First-principles data

Si<sub>2</sub>N<sub>2</sub>O (Cmc2<sub>1</sub>), F<sub>O</sub>–F<sub>O</sub> center, most favourable atomic arrangement for each defect charge by DD-r2SCAN (remark: the pair may not be bound; not checked against measurements) => relaxation volume (charge -2, Fermi level at the valence band top) -8.1 Å³, relaxation volume (charge -2, Fermi level at the conduction band bottom) -28.3 Å³, slope of the formation energy with tensile biaxial strain in the (001) plane (charge -2, Fermi level at the valence band top) 256 meV/%, slope of the formation energy with tensile strain under uniaxial stress along [100] (charge -2, Fermi level at the valence band top) 161 meV/%
wurtzite AlN (P6<sub>3</sub>mc), Ge<sub>Al</sub>–Ge<sub>Al</sub> center, most favourable atomic arrangement for each defect charge by r2SCAN (remark: not checked against measurements) => relaxation volume (charge 0) 9.2 Å³, slope of the formation energy with tensile biaxial strain in the (001) plane (charge 0) -38 meV/%, slope of the formation energy with tensile strain under uniaxial stress along [100] (charge 0, minimum over orientations) -18 meV/%, slope of the formation energy with tensile strain under uniaxial stress along [100] (charge 0, maximum over orientations) -6 meV/%
monoclinic ZrO<sub>2</sub>, Mg<sub>Zr</sub>–Y<sub>Zr</sub> center, most favourable atomic arrangement for each defect charge by DD-r2SCAN (remark: the pair may not be bound; not checked against measurements) => relaxation volume (charge -3, Fermi level at the valence band top) 10.6 Å³, relaxation volume (charge -3, Fermi level at the conduction band bottom) 9.7 Å³, slope of the formation energy with tensile biaxial strain in the (001) plane (charge -3, Fermi level at the valence band top) -212 meV/%, slope of the formation energy with tensile strain under uniaxial stress along [100] (charge -3, Fermi level at the valence band top) -171 meV/%
4H-SiC (P63mc), P on Si's site next to interstitial C, in its lowest form at each charge by DD-r2SCAN (remark: not checked against measurements) => relaxation volume (charge -1, Fermi level at the valence band top) 10.2 Å³, relaxation volume (charge -1, Fermi level at the conduction band bottom) 9.8 Å³, slope of the formation energy with tensile biaxial strain in the (001) plane (charge -1, Fermi level at the valence band top) -345 meV/%, slope of the formation energy with tensile strain under uniaxial stress along [100] (charge -1, Fermi level at the valence band top, minimum over orientations) -238 meV/%, slope of the formation energy with tensile strain under uniaxial stress along [100] (charge -1, Fermi level at the valence band top, maximum over orientations) 62 meV/%
beta-Ga<sub>2</sub>O<sub>3</sub> (C2/m), Ge<sub>Ga</sub>–Zn<sub>Ga</sub> center, most favourable atomic arrangement for each defect charge by r2SCAN (remark: the pair may not be bound; not checked against measurements) => relaxation volume (charge +2, Fermi level at the valence band top) 2.7 Å³, relaxation volume (charge +2, Fermi level at the conduction band bottom) 17.1 Å³
diamond cubic Si (Fd-3m), Au on Si's site next to Ga on Si's site, in its lowest form at each charge by r2SCAN => relaxation volume (charge -1, Fermi level at the valence band top) 6.0 Å³, relaxation volume (charge -1, Fermi level at the conduction band bottom) 8.8 Å³, slope of the formation energy with tensile biaxial strain in the (001) plane (charge -1, Fermi level at the valence band top, minimum over orientations) -93 meV/%, slope of the formation energy with tensile biaxial strain in the (001) plane (charge -1, Fermi level at the valence band top, maximum over orientations) -22 meV/%, slope of the formation energy with tensile strain under uniaxial stress along [110] (charge -1, Fermi level at the valence band top, minimum over orientations) -118 meV/%, slope of the formation energy with tensile strain under uniaxial stress along [110] (charge -1, Fermi level at the valence band top, maximum over orientations) 31 meV/%
bixbyite Y<sub>2</sub>O<sub>3</sub>, Ge<sub>Y</sub>–Zr<sub>Y</sub> center, most favourable atomic arrangement for each defect charge by HSE06 (remark: not checked against measurements) => relaxation volume (charge -2, Fermi level at the valence band top) 5.7 Å³, relaxation volume (charge -2, Fermi level at the conduction band bottom) -3.6 Å³, slope of the formation energy with tensile biaxial strain in the (001) plane (charge -2, Fermi level at the valence band top, minimum over orientations) -113 meV/%, slope of the formation energy with tensile biaxial strain in the (001) plane (charge -2, Fermi level at the valence band top, maximum over orientations) -10 meV/%, slope of the formation energy with tensile strain under uniaxial stress along [110] (charge -2, Fermi level at the valence band top, minimum over orientations) -54 meV/%, slope of the formation energy with tensile strain under uniaxial stress along [110] (charge -2, Fermi level at the valence band top, maximum over orientations) 46 meV/%
zinc-blende GaAs (F-43m), Si<sub>As</sub>–V<sub>As</sub> center, most favourable atomic arrangement for each defect charge by DD-r2SCAN => relaxation volume (charge 0) -9.4 Å³, slope of the formation energy with tensile biaxial strain in the (001) plane (charge 0, minimum over orientations) 17 meV/%, slope of the formation energy with tensile biaxial strain in the (001) plane (charge 0, maximum over orientations) 96 meV/%, slope of the formation energy with tensile strain under uniaxial stress along [110] (charge 0, minimum over orientations) -9 meV/%, slope of the formation energy with tensile strain under uniaxial stress along [110] (charge 0, maximum over orientations) 103 meV/%